Computed values

crystal & symmetry & case & method & remark & isotropic ³¹P hyperfine coupling constant [MHz] & dipolar ³¹P hyperfine coupling T (A∥ = A$_{iso}$ + 2T) [MHz] \\
\hline
InP & - & defect pair of P on the In site and P on the In site, charge -1, spin 1/2, about C1 symmetry, nucleus: P with 3 In at 2.54 to 2.56 Å and 1 P at 2.70 Å, 2.7 Å from the atom with the most spin & PBEsol on HSE06 geometries & this charge is never the stable one; the isotropic part lacks core polarization; in a test radical the isotropic part was over 25% off the all-electron value & 955 & 29.5 \\
zinc-blende GaP & F-43m & Si on Ga's site next to a vacancy of Ga, charge +1, spin 3/2, about Cs symmetry, nucleus: P with 4 Ga at 2.36 to 2.37 Å, 6.7 Å from the atom with the most spin, mean of 2 alike & HSE06 & the ground state is unsure; the isotropic part lacks core polarization & 13.2 & 6.21 \\